crystal  space group  method  DOS within ~0.4 eV of E$_F$ [states/eV per atom]
C$_9$Si$_7$  P3m1, #156  HSE  0.117